DFT results

| Compound | Symmetry | System | Method | Remark | Result |
|---|---|---|---|---|---|
| K2Mo2O7 | P-1, no. 2 | S_O (site 3 of 7), on 1 of 28 sublattice sites | r²SCAN0 | - | theoretical maximum gap around the Fermi energy 4.540 eV; theoretical occupied-unoccupied gap 4.540 eV |
| half-Heusler TiPtGe | F-43m, no. 216 | Lu_Pt, dopant: Lu, 12.5% | HSE | doubtful: the cells may differ in a second way, such as a distortion that only some of them made, so their differences needn't come from the stated change | theoretical maximum gap around the Fermi energy 0.420 eV; theoretical occupied-unoccupied gap 0.420 eV; largest single-site spin moment (m_max) 1.249 Bohr magnetons |